Computed values

We ran PBEsol on GaAlSTeSe (space group No. 1) (-1.5% biaxial strain in the (100) plane) and found that its E$_{onset}$ (α = 10 μm⁻¹) is 2.401 eV, its R(589 nm) is 30.99 %, its real refractive index (589 nm) is 3.505, its imaginary part of the refractive index at 589 nm is 0.138, its real refractive index (193 nm) is 1.645 and its imaginary part of the refractive index at 193 nm is 2.356.
We ran PBEsol+DMFT on TiGe2 (space group I4/mmm) and found that its largest persistent d-electron local moment in the paramagnet is 0.215 μ_B, its maximum equal-time d-shell moment is 1.649 μ_B and its quasiparticle mass renormalization is 1.156.
When Pb2STe (space group Fddd) (I-4m2 order) is calculated with PBEsol (remark: doubtful: it relaxed to a cell whose proportions differ from the given one's by over 8%), the mean atomic volume is 29.8 Å3/atom.
We ran r2SCAN on intermetallic Ag$_3$Cu$_2$NiSn$_2$ (space group No. 160) (at 8 GPa) and found that its volumetric strain is -6.070 %.
We ran PBEsol on barium manganese oxide (Ba$_2$MnO$_3$) (space group No. 164) (at 4 GPa) and found that its net magnetization is 0.83 μB/atom.
When Ge$_2$Ga$_2$S$_5$ (space group No. 164) (-2.4% biaxial strain in the (0001) plane) is calculated with rev-vdW-DF2, the mean atomic volume is 18.7 Å3/atom.
When C4H4N8O2 (space group P21/c) (-1.2% uniaxial strain along [001]) is calculated with rVV10, the direction-averaged hole mass m$_h$ (harmonic mean) is 2.853 m_e.
We ran EAM (force field) on intermetallic FeCo$_9$Pd$_2$ (space group No. 156) and found that its bulk modulus K is 173 GPa.
When intermetallic NbFeIr$_2$ (space group No. 123) is calculated with LDA, the DOS within ~0.2 eV of E$_F$ is 0.794 states/eV per atom, the mean Fermi speed is 4.049 10⁵ m/s, the electron spin polarization in an energy window around E$_F$ is -29.10 % and the largest single-site spin moment (m$_{max}$) is 0.685 μ_B.
We ran LDA on intermetallic TiPd$_2$ (space group No. 139) and found that its DOS within ~0.2 eV of E$_F$ is 0.717 states/eV per atom and its mean Fermi speed is 3.190 10⁵ m/s.
When intermetallic Pt$_2$Ni$_3$IrAl$_6$ (space group No. 38) is calculated with MS-B86bl, the DOS within ~0.4 eV of E$_F$ is 0.400 states/eV per atom.
When intermetallic MgCoGa (space group No. 129) is calculated with r2SCAN, the bulk modulus K is 82 GPa.
We ran PBEsol on Ge$_2$OF$_2$ (space group No. 137) and found that its formation energy from the elements is -1.67 eV atom⁻¹.
When Na$_2$GeI$_4$ (space group No. 139) is calculated with PBEsol, the formation energy from the elements is -0.91 eV atom⁻¹.
When Nb$_2$As$_2$P (space group No. 8) is calculated with HSE12, the DOS within ~0.2 eV of E$_F$ is 0.365 states/eV per atom.
We ran SCAN0 on Ba$_3$In$_2$O$_5$Se (space group No. 123) and found that its calculated bandgap is 2.52 eV.
When thallium magnesium hydride (Tl$_2$MgH$_4$) (space group No. 139) is calculated with LDA (VWN), the DOS within ~0.2 eV of E$_F$ is 0.063 states/eV per atom.
We ran GW (G0W0@r2SCAN) on ordered LaSc$_{1.5}$Ga$_{0.5}$N$_3$ (space group No. 6) and found that its calculated bandgap is 0.68 eV.
We ran rVV10 on TiCr2S6 (space group C2/m) (-0.75% uniaxial strain along [010]) and found that its maximum first-shell bond length around sulfur is 2.442 Å and its average lateral strain is 0.203 %.
When Ti$_2$ZnN MAX phase is calculated with r2SCAN, the formation energy from the elements is -1.15 eV atom⁻¹.
When AgCu2MnSe4 (space group Fmm2) is calculated with r2SCAN, the DOS within ~0.4 eV of E$_F$ is 0.651 states/eV per atom, the electron spin polarization in an energy window around E$_F$ is 27.89 % and the largest single-site spin moment (m$_{max}$) is 3.719 μ_B.
We ran PBEsol+DMFT on strontium chromium oxide (SrCrO$_2$) (space group No. 123) (-1% biaxial strain in the (100) plane) and found that its largest persistent d-electron local moment in the paramagnet is 3.813 μ_B and its maximum equal-time d-shell moment is 3.888 μ_B.
When IrMn7 (space group Fm-3m) is calculated with MACE-MPA-0 (machine-learned potential), the formation energy from the elements is -0.08 eV atom⁻¹.
We ran PBEsol on lead calcium oxide (PbCa$_3$O$_4$) (space group No. 221) (remark: doubtful) and found that its orientationally averaged electronic relative permittivity ε$_r$,∞ is 8.129 and its long-wavelength index of refraction (isotropic average) is 2.851.